DFT results

Formula  Symmetry  System  Method  Remark  Result
Ca3Cu7Ga2  C2/m  neutral Cu-on-Ga antisite, 36-atom cell  SCAN+rVV10  -  electronic density of states near the Fermi level (within about 0.4 eV) 0.446 states/eV per atom
Ta6GeSe11  #143  far configuration  DFT (LDA)  -  electronic density of states near the Fermi level (within about 0.4 eV) 0.662 states/eV per atom
Au8CuSn2  #71  -  DFT-r2SCAN  -  electronic density of states near the Fermi level (within about 0.4 eV) 0.296 states/eV per atom
CaCu2O3  #59  niobium substitutional on calcium (NbCa), 1-in-8 replacement  DFT-HSE06  -  electronic density of states near the Fermi level (within about 0.4 eV) 0.183 states/eV per atom
RhP3  Im-3  -  r2SCAN+rVV10  -  electronic density of states near the Fermi level (within about 0.4 eV) 0.122 states/eV per atom
MgZr6Sn  #187  indium substitutional on tin (InSn), 1-in-6 replacement  DFT-HSE06  -  electronic density of states near the Fermi level (within about 0.4 eV) 0.682 states/eV per atom
K2ScRuO6  #225  neutral antisite scandium on the ruthenium sublattice (ScRu), calculated in a cell of 40 atoms  r2SCAN+rVV10  -  electronic density of states near the Fermi level (within about 0.4 eV) 0.497 states/eV per atom
MgCu2In  #194  neutral vacancy on the copper sublattice (VCu), calculated in a cell of 32 atoms  DFT-HSE06  -  electronic density of states near the Fermi level (within about 0.4 eV) 0.275 states/eV per atom
Sc4IrCoNi2  #166  -  HISS  -  electronic density of states near the Fermi level (within about 0.4 eV) 0.454 states/eV per atom
ZrFe5Ga7  C2  neutral Ga vacancy (next to 4 Fe and 6 Ga), 26-atom cell  DFT-r2SCAN  -  electronic density of states near the Fermi level (within about 0.4 eV) 0.499 states/eV per atom; spin polarisation near the Fermi level -20.53 %; net μ_spin per cell 23.28 μB; max. atomic spin moment m_s 2.713 μB
4Hc-TaSe2  #186  sodium substitutional on tantalum (NaTa) (site 1 of 2), 1-in-12 replacement  r2SCAN+D3(BJ)  doubtful: a label or description may not fit the structure that was computed  electronic density of states near the Fermi level (within about 0.4 eV) 0.547 states/eV per atom
Nb3V8Al  P3m1  W substituting for V (site 2 of 4), 1 in 24  r2SCAN+SOC  -  electronic density of states near the Fermi level (within about 0.4 eV) 1.066 states/eV per atom
MoIr3  #194  cobalt substitutional on molybdenum (CoMo), doped with 25% cobalt  DFT-HSE06  -  electronic density of states near the Fermi level (within about 0.4 eV) 0.424 states/eV per atom; spin polarisation near the Fermi level -5.02 %; net μ_spin per cell 3.89 μB; max. atomic spin moment m_s 2.581 μB
WC-type TaN  -  nickel substitutional on tantalum (NiTa), 1-in-18 replacement  DFT-PBEsol  -  electronic density of states near the Fermi level (within about 0.4 eV) 0.156 states/eV per atom
Pt2Fe2NiSi2  Cm  -  DFT-r2SCAN  -  electronic density of states near the Fermi level (within about 0.4 eV) 0.503 states/eV per atom; spin polarisation near the Fermi level -43.71 %; Voigt–Reuss–Hill shear modulus 61.33 GPa; aggregate Young's modulus Y (VRH) 166.5 GPa; max. atomic spin moment m_s 2.780 μB; Poisson's ratio (Hill) 0.358
PtSi2  #58  -  DFT-r2SCAN  -  electronic density of states near the Fermi level (within about 0.4 eV) 0.304 states/eV per atom